Computed values

sapphire (aluminum(III) oxide), Y-Ca pair (Y_{Al}–Ca_{Al}), charge -1, atom: Y with 9 O at 2.04 to 3.07 Å, part of the defect
functional: DFT-r2SCAN
ground-state Bader charge of Y: 2.16 e

hafnium zirconate (HfZrO4) (Pc), Y-Mg pair (Y_{Hf}–Mg_{Hf}), polar orthorhombic phase, Hf and Zr in alternate (001) planes, charge -1, atom: Y with 7 O at 2.14 to 3.05 Å, part of the defect
functional: DFT-r2SCAN
ground-state Bader charge of Y: 2.22 e